First-principles data

When titanium incorporated on the carbon sublattice in 4H-SiC (polytype 4H, h site, charge q = +2, relaxed off-site into a configuration resembling Ti_i–V_C, free-carrier scattering omitted, defect density 1e20/cm³) is calculated with PBEsol (partly with r2SCAN force constants) + T-matrix and Boltzmann transport (remark: the same calculation in r2SCAN missed its lab check on dopants that give free carriers; the defect's scattering is probably a little low; from a small supercell, whose images affect the defect strongly), the mean defect-induced phonon scattering rate at 2 THz is 0.76 ns⁻¹, the mean defect-induced phonon scattering rate at 3 THz is 5.8 ns⁻¹, the mean defect-induced phonon scattering rate at 4 THz is 63 ns⁻¹, the mean defect-induced phonon scattering rate at 6 THz is 140 ns⁻¹, the mean defect-induced phonon scattering rate at 8 THz is 220 ns⁻¹ and the mean defect-induced phonon scattering rate at 12 THz is 210 ns⁻¹.

When Pt migration by the vacancy mechanism in MoSi2 (I4/mmm) (on Mo's site, paired with a vacancy of Mo) is calculated with DFT-r2SCAN, the Bader charge of Pt in the lowest-energy configuration is -1.23 e, the Pt magnetic moment in the lowest-energy configuration is 0.0 μ_B, the ΔV_rel (ground state) is -1.2 Å3, the shortest Pt–Si interatomic distance in the most stable configuration is 2.57 Å and the shortest Pt–Mo interatomic distance in the most stable configuration is 3.12 Å.

We ran HSE06-D3(BJ)//r2SCAN+rVV10 with a ωB97M-V cluster correction on the etch step (*O)2SiF2 + ClF3(g) → (*O)SiF3 + *OClF2 (ClF3 breaking the Si-O back bond; once the site has reacted with 1 HF) on (101) surface of α-cristobalite SiO₂ with 4.9 fluorine atoms per square nanometer (cell area 1.63 nm²) (remark: not checked against measurements) and found that its reactant adsorption energy (negative if bound) is -0.27 eV.

We ran rev-vdW-DF2//r2SCAN+rVV10 on the reaction [C5H7O2]* + MoCl5 → Cl* + [C5H7O2]MoCl4* at a full inhibitor layer of acetylacetone (enol) (bound by Hacac + OH* → C5H7O2* + H2O; 3.0 per nm²), less one molecule per cell, on m-ZrO₂(1̄11) hydroxylated with 4.5 bridging OH nm⁻² (surface cell area 1.33 nm²) (remark: not checked against measurements; other bonds change too; the reference layer relaxed to a lower form) and found that its reaction energy from the separated reactants to the adsorbed products is 0.10 eV.

We ran HSE06-D3(BJ)//r2SCAN+rVV10 on MoCl5 adsorbed on a full inhibitor layer of acetic acid (bound by AcOH + OH* → C2H3O2* + H2O; 4.1 per nm²) on amorphous TiO₂ film surface with an areal OH density of 4.1/nm² (surface cell area 1.46 nm²) (remark: not checked against measurements; one patch of a glass that a learned potential made) and found that its molecular adsorption energy (negative if bound) is -1.10 eV.

We ran PBE0-D3(BJ)//ωB97X-D3(BJ) on the gas-phase oxidative addition of NH₃ to RhCl₃ to form RhH(NH₂)Cl₃ (remark: the same calculation in ωB97M-V missed its lab check on activation energies; a ground state's spin is unsure) and found that its enthalpy of activation at 298 K (triplet pathway, from separated reactants) is 38.3 kJ mol⁻¹.

When Si(CH₃)₄ + SiH₂ → CH₃SiH₂Si(CH₃)₂CH₃ (insertion, gas phase) is calculated with transition-state theory with Eckart tunneling on CCSD(T)//ωB97X-D3(BJ) (remark: the same calculation in ωB97M-V missed its lab check on rates; may be far slower at low pressure), the log10 k at 100 °C (high-pressure limit, k in cm³ molecule⁻¹ s⁻¹) is -21.0, the log10 k at 200 °C (high-pressure limit, k in cm³ molecule⁻¹ s⁻¹) is -19.5, the log10 k at 300 °C (high-pressure limit, k in cm³ molecule⁻¹ s⁻¹) is -18.4 and the log10 k at 400 °C (high-pressure limit, k in cm³ molecule⁻¹ s⁻¹) is -17.7.

When the O atom (of those within 4 Å) whose 1s level changes most at an O vacancy (charge +2) in non-crystalline In–Ga–Zn oxide with [In]:[Ga]:[Zn] = 1:4:1 is calculated with HSE06 ΔSCF on r2SCAN geometries (remark: not checked against measurements; a learned potential made the glass; some sites include a lasting rearrangement of the glass), the dispersion (1 s.d.) of oxygen 1s core-level shifts among 8 sites is 0.61 eV.

When the reaction Hf(NMe2)4 → C8H23HfN4* + H* (by C-H scission; Hf(NMe2)4 = tetrakis(dimethylamido)hafnium) at a full inhibitor layer of 3-hexyne (bound by hexyne → C6H9* + ½ H2; 3.4 per nm²) on clean (0001) surface of cobalt (surface cell area 1.47 nm²) is calculated with rev-vdW-DF2//r2SCAN+rVV10 (remark: not checked against measurements; a product has no bond to the surface, and might desorb), the reaction energy from the separated reactants to the adsorbed products is 0.53 eV.

We ran RPBE ΔSCF on r2SCAN+rVV10 geometries on a C atom (bonded to 3 H and C) of intact adsorbed MeCHO on (0001) face of ruthenium with 25% of its hcp hollows filled by oxygen in a 2×2 superstructure (0.99 nm⁻² coverage) (remark: not checked against measurements; the hole is probably overscreened in this small cell) and found that its core-level C 1s binding-energy shift (relative to C bonded to 3 H and C in gaseous MeCHO, after adding the adsorbate-free surface's work function) is -0.77 eV.

When the anatase polymorph of TiO₂ with 2 O-site vacancies and substitution of 2 Ti by Ca per 8 formula units (most stable configuration found, cell and ions fully relaxed, P1̄ symmetry) is calculated with r2SCAN+rVV10 (remark: not checked against measurements; the anatase cell is probably only metastable; the anatase cell is partly reconstructed), the mean titanium–ligand distance is 1.869 Å, the Ti-site ECoN is 4.4, the mean calcium–ligand distance is 2.306 Å and the Ca-site ECoN is 5.9.

When a Ga atom (with a share of the trapped electrons; neighbours O at 1.90, 1.91 and 1.99 Å; nearest metal In at 2.60 Å; 4.14 Å from the defect) at interstitial H (charge -1; as a hydroxyl; nearest metals In at 2.4 Å, In at 2.5 Å, In at 2.6 Å, Ga at 2.8 Å and In at 3.1 Å) in a-In-Ga-O (cation ratio In:Ga = 2:1) is calculated with DFT-r2SCAN (remark: a learned potential made the glass; the structure isn't a minimum in HSE06; it may ionize in a larger cell; metals trap two of the electrons, and in HSE06 such forms are almost never as stable as charge +1), the gain ΔN_s in sphere-integrated s-state occupation, referenced to the same atom in the defect-free system is 0.13.

When a 6-atom Mo cluster on Ag(111) (lowest form found, unreacted with the surface) is calculated with RPBE (remark: the same calculation in r2SCAN+rVV10 missed its lab check; rests on an intact structure that is metastable against reacting with the surface), the −E_form per atom of the adsorbed cluster, relative to isolated adatoms (positive = stable) is 2.10 eV, the dissociation energy for loss of one atom as an isolated adatom is 2.58 eV, the energy per atom above the bulk-metal reference is 2.11 eV, the per-atom atomization energy of the supported cluster, to free atoms and the bare surface is 3.54 eV, the energy required to break up into separate 4- and 2-atom clusters on the surface is 2.23 eV and the energy required to break up into separate 3- and 3-atom clusters on the surface is 2.47 eV.

We ran rev-vdW-DF2//r2SCAN+rVV10 on the reaction HF(g) → F(surface) + 1/2 H2(g) on initially bare Mo(100), after adsorbing 10.1 F per nm² (0.79 nm² cell) (remark: r2SCAN+rVV10 missed its lab check; r2SCAN+rVV10's magnetism here may be an artefact) and found that its mean energy of reaction for building up this coverage from zero is -1.58 eV.

We ran ωB97M(2)//PBE0-D3(BJ) on the gas-phase reaction Sb(OiPr)3 + NH3 → Sb(NH2)(OiPr)2 + iPrOH (remark: not checked against measurements; the barrier from the reactants' complex may be much higher) and found that its apparent enthalpy barrier of the single step at 298 K, relative to infinitely separated reactants is 61.9 kJ mol⁻¹.

When the reaction AlMe2(OiPr) → AlC4H10O* + CH3* (AlMe2(OiPr) = isopropoxodimethylaluminium) at a full inhibitor layer of acetylacetone (enol) (bound by Hacac → C5H7O2* + ½ H2; 2.7 per nm²), less one molecule per cell, on bare W(110) (1.48 nm² cell, gas at 10 Pa) is calculated with transition-state theory on rev-vdW-DF2//r2SCAN+rVV10 (remark: not checked against measurements; from a constrained structure, not a true saddle; with estimated vibrations), the log10 of the backward rate constant (s⁻¹) at 250 °C is 9.9 and the base-10 logarithm of the per-site forward rate in s⁻¹ at 250 °C, assuming no reverse reaction is 4.3.

We ran rev-vdW-DF2 on the reaction Co(iPr-amd)2(g) + 2 SiH3CH3(g) → CoSi2(s) + 2 CH3CCH(g) + 4 CH3CN(g) + 2 C2H4(g) + 9 H2(g) (iPr-amd: N,N'-diisopropylacetamidinate) (remark: this method missed its lab check, putting depositions too far uphill) and found that its ΔE_el for the reaction is 10.45 eV, its Gibbs free energy of reaction at 200 °C and 1 bar partial pressure of each gas is -1.07 eV, its Gibbs free energy of reaction at 300 °C and 1 bar partial pressure of each gas is -3.06 eV and its Gibbs free energy of reaction at 400 °C and 1 bar partial pressure of each gas is -5.06 eV.

When an inhibitor layer of phenol (bound by phenol → C6H5O* + H*, opening a bond of the surface) on NH₂/NH-terminated amorphous Si₃N₄ (4.3 NH₂/nm², 4.3 NH/nm²) (surface cell area 1.16 nm²) is calculated with optB88-vdW//r2SCAN+rVV10 (remark: r2SCAN+rVV10 missed its lab check on layers' densities and losses; one patch of a glass that a learned potential made; sensitive to the site; the slab has a lower form), the saturation coverage θ_sat (filled until no sites remain or further molecules gain over 0.6 eV less than the first) is 2.6 molecules per nm².

When the gas-phase dissociative electron attachment e⁻ + Se(OH)(OiPr) → Se(OH) + OiPr⁻ is calculated with CCSD(T)//ωB97X-D3(BJ) (remark: not checked against measurements), the thermochemical onset at 0 K is 0.78 eV.

When Al(N(CH3)2)2Cl adsorbed on Al-terminated Al3Ta(110) is calculated with r2SCAN+rVV10//rev-vdW-DF2 (remark: the same calculation in rev-vdW-DF2 missed its lab check on binding energies), the Gibbs free energy change on adsorption (harmonic) at 200 °C and 10 Pa is -1.73 eV, the Gibbs free energy change on adsorption (harmonic) at 300 °C and 10 Pa is -1.41 eV and the Gibbs free energy change on adsorption (harmonic) at 400 °C and 10 Pa is -1.09 eV.

We ran DFT-r2SCAN on an O atom (bonded to 1 In and 2 Ga; to 2 Ga and 1 Zn without the defect; 2.66 Å from the defect) at interstitial H (charge +1; as a hydroxyl; nearest metals Ga at 2.4 Å, Zn at 2.4 Å, Zn at 2.6 Å, Zn at 2.9 Å and Zn at 3.2 Å) in melt-quenched amorphous InGaZnO₄ (quench rate 270 K/ps) (remark: not checked against measurements; a learned potential made the glass; without the cell's charged background, about 0.2 eV higher per unit of positive charge; with the core hole its sign may differ) and found that its ΔE_B(O 1s, initial state) with respect to the pristine-film O average is 0.08 eV and its initial-state O 1s core-level shift (CLS) from the same atom's binding energy in the pristine structure is -0.35 eV.

When the gas-phase ion-pair formation e⁻ + Hf(O)H2 → Hf(O)H⁺ (rearranged) + H⁻ + e⁻ is calculated with PBE0-D3(BJ)//ωB97X-D3(BJ) (remark: not checked against measurements), the thermochemical onset at 0 K is 9.59 eV.

When thermal ALD of Ir on Ir(211) from Ir(CH2CHCH2)3, then O3 (doses: 10 Pa for 2 s then 100 Pa for 10 s, with 5 s purges) is calculated with a mean-field microkinetic model on rev-vdW-DF2 (worse than guessing on published processes) (remark: this model missed its lab check; every site acts as a step edge in the model; the precursor already loosens a ligand as it lands; the model has no sink for the precursor's carbon, so any that stays limits growth; saturation is unsure, as dense layers rebuild the surface; self-limited growth), the net Ir atom uptake per ALD cycle at 300 °C is 9.6 atoms/nm².

When the fourth transition state in the aqueous cleavage of the Si-N bond of Si(NH2)3-NHSi(OH)3 (a cluster model of silicon nitride) by HF2⁻ (3 further explicit waters, etchant at 1 mol/L, associative path; at this point: Si-N breaks) is calculated with B3LYP-D4/C-PCM, the d(Si–N) for the bond to the leaving group is 2.501 Å and the imaginary frequency (absolute value) is 112 cm^-1.